Computed values

hexagonal Mg₂ScZn₆ (P6/mmm) was studied in SevenNet-l3i5 (machine-learned potential), where its K0 equals 62 GPa.

rhombohedral Tl₃BiSe₃ (R3m) was studied in PET-OMAD-S (machine-learned potential), where its K0 equals 23 GPa.

Within GGA-PBEsol, tetragonal Sr₂Co₂GaGe (P4mm) is found to have a K0 of 28 GPa.

monoclinic Ba₂CN₂Cl₂ (C2/m) was studied in SevenNet-0+D3(BJ) (machine-learned potential), where its K0 equals 38 GPa.

Within PET-OMat-S (machine-learned potential), cubic CaYCuAl (F4̄3m) is found to have a K0 of 53 GPa.

Within GGA-PBEsol, trigonal ordered Na₀.₅Li₀.₅NbS₂ (P3̄m1) is found to have a K0 of 87 GPa.

Within HSE06 hybrid DFT, Ca2RhGaN (P4/mmm) is found to have a K0 of 79 GPa.

tetragonal Ta₂PdRu₅Si₄ (I4/mmm) was studied in GGA-PBEsol, where its K0 equals 257 GPa.

Within PET-MAD-S 1.6 (machine-learned potential), tetragonal Y₃Au₂Ga (P4/mmm) is found to have a K0 of 73 GPa.

Within MACE-MPA-0 (machine-learned potential), trigonal LaZrCo₂Pb₂ (P3̄m1) is found to have a K0 of 89 GPa.

cubic PdAgZn₂ (Fm3̄m) was studied in GGA-PBEsol, where its K0 equals 140 GPa.

Within PET-OMat-S (machine-learned potential), cubic NiSn₂ (Fm3̄m) is found to have a K0 of 69 GPa.

hexagonal NaCdP (P6̄m2) was studied in PET-OMat-S (machine-learned potential), where its K0 equals 32 GPa.

Within GGA-PBEsol, rhombohedral ordered Sc₀.₈Ga₀.₂N (R3̄m) is found to have a K0 of 215 GPa.

Within GGA-PBEsol, monoclinic Sc₂InGa₃N₆ (Pm) is found to have a K0 of 209 GPa.

Within r2SCAN meta-GGA, tetragonal FeCo₂In₄ (I4/mmm) (remark: doubtful) is found to have a K0 of 78 GPa.

Within SevenNet-0+D3(BJ) (machine-learned potential), monoclinic Bi₂OSe₂ (C2/m) is found to have a K0 of 39 GPa.

Within GFN1-xTB (tight binding), trigonal TiGe₃C₄ (P3m1) is found to have a K0 of 158 GPa.

NiAs-type ScTe was studied in GGA-PBEsol, where its K0 equals 71 GPa.

Within GGA-PBEsol, orthorhombic Sc₂Mn₂CoNi₃ (Fmmm) (remark: doubtful: it relaxed to a cell whose proportions differ from the given one's by over 8%) is found to have a K0 of 144 GPa.

tetragonal HfNbCN (P4/mmm) was studied in r2SCAN meta-GGA, where its K0 equals 296 GPa.

Ge3C (P-3m1) was studied in GGA-PBEsol, where its K0 equals 80 GPa.

Within PET-OMat-S (machine-learned potential), cubic Mo₂NiGa (F4̄3m) is found to have a K0 of 190 GPa.

Within PET-MAD-S 1.6 (machine-learned potential), orthorhombic BaAu₂GeTe₄ (I222) (remark: doubtful: it relaxed to a cell whose proportions differ from the given one's by over 8%) is found to have a K0 of 29 GPa.